DFT results

* amorphous Si3N4 film surface with NH2 and NH site densities of 4.3 and 4.3 nm⁻², respectively, reaction N-H* + Ru(cymene)(chd) → N-Ru(chd)(cymene·H)* (Ru(cymene)(chd) = (1,3-cyclohexadiene)(p-cymene)ruthenium), 1.16 nm² cell, gas at 10 Pa: transition-state theory on optB88-vdW//r2SCAN+rVV10 (remark: r2SCAN+rVV10 missed its lab check on sticking probabilities; a lower path may exist; crowded by its periodic images; its edge-sharing tetrahedra may be unusually reactive; one patch of a glass that a learned potential made; the product can fall back, so it assumes a further step that takes 1 s; the saddle may be that of another motion; the slab has a lower form; with estimated vibrations) log10(net TOF / s⁻¹) at 150 °C, without competing reactions -16.5, log10(net TOF / s⁻¹) at 250 °C, without competing reactions -16.2, log10(net TOF / s⁻¹) at 350 °C, without competing reactions -16.0, log10(net TOF / s⁻¹) at 450 °C, without competing reactions -15.8
* amorphous SiO2 with 4.1 OH per nm², reaction O-H* + Ru(tmm)(CO)3 → O-Ru(CO)3(tmm·H)* (Ru(tmm)(CO)3 = tricarbonyl(trimethylenemethane)ruthenium) at a full inhibitor layer of 1,2,4-triazole (bound by triazole + OH* → C2H2N3* + H2O; 3.4 per nm²), less one molecule per cell,, 1.45 nm² cell, gas at 10 Pa: transition-state theory on r2SCAN+rVV10 (remark: not checked against measurements; one patch of a glass that a learned potential made; the product can fall back, so it assumes a further step that takes 1 s; the slab has a lower form; with estimated vibrations) log10(net TOF / s⁻¹) at 150 °C, without competing reactions -11.5, log10(net TOF / s⁻¹) at 250 °C, without competing reactions -11.7, log10(net TOF / s⁻¹) at 350 °C, without competing reactions -12.1
* pristine Ru(0001), reaction [C2H3O2]* + Hf(MeCp)2Me(OMe) → Me* + [C2H3O2]Hf(MeCp)2(OMe)* (Hf(MeCp)2Me(OMe) = methoxo(methyl)bis(methylcyclopentadienyl)hafnium) at a full inhibitor layer of acetic acid (bound by AcOH → C2H3O2* + ½ H2; 7.6 per nm²), 1.57 nm² cell, gas at 10 Pa: transition-state theory on rev-vdW-DF2//r2SCAN+rVV10 (remark: not checked against measurements; from a constrained structure, not a true saddle; the final products' energy is unknown; with estimated vibrations) log10(net TOF / s⁻¹) at 150 °C, without competing reactions -53.0, log10(net TOF / s⁻¹) at 250 °C, without competing reactions -43.7, log10(net TOF / s⁻¹) at 350 °C, without competing reactions -37.4
* amorphous HfO2 surface with an OH density of 6.7 nm⁻², reaction O-H* + HfI4 → O-HfI3* + HI at a full inhibitor layer of ethanol (bound by EtOH + OH* → C2H5O* + H2O; 5.9 per nm²), less one molecule per cell,, 1.19 nm² cell, gas at 10 Pa: transition-state theory on HSE06-D3(BJ)//r2SCAN+rVV10 (remark: not checked against measurements; a lower path may exist; an unconfirmed saddle; one patch of a glass that a learned potential made; with estimated vibrations) log10(net TOF / s⁻¹) at 150 °C, without competing reactions -3.8, log10(net TOF / s⁻¹) at 250 °C, without competing reactions -3.5, log10(net TOF / s⁻¹) at 350 °C, without competing reactions -3.2
* TiN(100) (clean surface), reaction [C4H9S]* + W(CO)6 → [C4H9S]W(CO)5* + CO at a full inhibitor layer of butanethiol (bound by BuSH → C4H9S* + ½ H2; 5.6 per nm²), 1.78 nm² cell, gas at 10 Pa: transition-state theory on rev-vdW-DF2//r2SCAN+rVV10 (remark: not checked against measurements; from a constrained structure, not a true saddle; its electronic state is in doubt; the final products' energy is unknown; the reference layer relaxed to a lower form; with estimated vibrations) log10(net TOF / s⁻¹) at 150 °C, without competing reactions -63.8, log10(net TOF / s⁻¹) at 250 °C, without competing reactions -52.0, log10(net TOF / s⁻¹) at 350 °C, without competing reactions -43.9
* amorphous Al2O3 with 7.2 OH per nm², reaction O-H* + AlMe3 → O-AlMe2* + CH4 (AlMe3 = trimethylaluminium) at a full inhibitor layer of (dimethylamino)trimethylsilane (bound by SiMe3(NMe2) + H* → SiC3H9* + C2H7N; 2.7 per nm²), less one molecule per cell,, 1.11 nm² cell, gas at 10 Pa: transition-state theory on r2SCAN+rVV10 (remark: not checked against measurements; one patch of a glass that a learned potential made; the slab has a lower form; with estimated vibrations) log10(net TOF / s⁻¹) at 150 °C, without competing reactions 4.5, log10(net TOF / s⁻¹) at 250 °C, without competing reactions 4.4, log10(net TOF / s⁻¹) at 350 °C, without competing reactions 4.4
* pristine Cu(111), reaction Ru(tmm)(CO)3 → Ru(tmm)(CO)2* + CO* (Ru(tmm)(CO)3 = tricarbonyl(trimethylenemethane)ruthenium) at a full inhibitor layer of pivalic acid (bound by tBuCOOH → C5H9O2* + ½ H2; 3.4 per nm²), 1.48 nm² cell, gas at 10 Pa: transition-state theory on optB88-vdW//r2SCAN+rVV10 (remark: not checked against measurements; an unconfirmed saddle; the inhibitors move aside, over an unknown barrier; the product can fall back, so it assumes a further step that takes 1 s; with estimated vibrations) log10(net TOF / s⁻¹) at 150 °C, without competing reactions -27.8, log10(net TOF / s⁻¹) at 250 °C, without competing reactions -24.4, log10(net TOF / s⁻¹) at 350 °C, without competing reactions -22.6
* pristine W(110), reaction [C2H3O2]* + Mo(MeCp)(CO)2(NO) → [C2H3O2]Mo(MeCp)(CO)(NO)* + CO (Mo(MeCp)(CO)2(NO) = dicarbonyl(methylcyclopentadienyl)(nitrosyl)molybdenum) at a full inhibitor layer of acetic acid (bound by AcOH → C2H3O2* + ½ H2; 7.4 per nm²), 1.48 nm² cell, gas at 10 Pa: transition-state theory on optB88-vdW//r2SCAN+rVV10 (remark: not checked against measurements; an unconfirmed saddle; with estimated vibrations) log10(net TOF / s⁻¹) at 150 °C, without competing reactions -17.8, log10(net TOF / s⁻¹) at 250 °C, without competing reactions -15.4, log10(net TOF / s⁻¹) at 350 °C, without competing reactions -13.7
* a-MoO3 surface (4.1 OH nm⁻²) representing the native oxide of molybdenum, reaction BuPO3H2 → O2P(OH)Bu* + H* (by O-H scission; BuPO3H2 = butylphosphonic acid), 1.46 nm² cell, gas at 10 Pa: transition-state theory on rev-vdW-DF2//r2SCAN+rVV10 (remark: this method missed its lab check on sticking probabilities; a higher saddle may lie on the way; no saddle was found; one patch of a glass that a learned potential made; the path is probably at a poor site; the product can fall back, so it assumes a further step that takes 1 s) log10(net TOF / s⁻¹) at 150 °C, without competing reactions -6.0, log10(net TOF / s⁻¹) at 250 °C, without competing reactions -5.6, log10(net TOF / s⁻¹) at 350 °C, without competing reactions -7.4, log10(net TOF / s⁻¹) at 450 °C, without competing reactions -8.7